Fe2Au6Cu (C2/m) by PBEsol -> E_form 0.10 eV atom⁻¹
MoPd3Si2 (P4/mmm) by PBEsol -> E_form -0.25 eV atom⁻¹
ScNi6Bi (P4/mmm) by HSE06 (remark: doubtful: it includes the strain energy of another functional's geometry) -> E_form -0.14 eV atom⁻¹
Be2HgSe3 (Cc) by r2SCAN -> E_form -0.66 eV atom⁻¹
La2Ni3ZnSb4 (P-4m2) by MACE-MPA-0 (machine-learned potential) -> E_form -0.65 eV atom⁻¹
GaAl4P2As3 (I-4m2) by SG4 -> E_form -0.38 eV atom⁻¹
Sr2Sb2O2Se3 (C2/m) by r2SCAN -> E_form -1.70 eV atom⁻¹
KSbSeTe (R3m) by vdW-DF3-opt2 (remark: doubtful: it includes the strain energy of another functional's geometry) -> E_form -0.64 eV atom⁻¹
Sc5Au3 (P4/mmm) by r2SCAN -> E_form -0.63 eV atom⁻¹
Hf4C2TeSe (P-6m2) by PBEsol -> E_form -1.09 eV atom⁻¹
Cu2AlIn5P4S4 (I-42m) by HSE06 -> E_form -0.52 eV atom⁻¹
portlandite (CaH2O2) by r2SCAN+rVV10 -> E_form -2.05 eV atom⁻¹ [experimental value: formation enthalpy = -986.59 kJ/mol, or -2.0451 eV/atom (298 K)]
HfRuNiSi2 (Cccm) by SevenNet-l3i5 (machine-learned potential) -> E_form -0.76 eV atom⁻¹
Cd3Hg2S4Se (I-4m2) by HSE06 -> E_form -0.55 eV atom⁻¹
Pt3SSe5 (Cm) by r2SCAN-L (remark: doubtful: it includes the strain energy of another functional's geometry) -> E_form -0.40 eV atom⁻¹
Mn4FeRu3Ni4Sn4 (P-43m) by AM05 (remark: doubtful: it includes the strain energy of another functional's geometry) -> E_form -0.06 eV atom⁻¹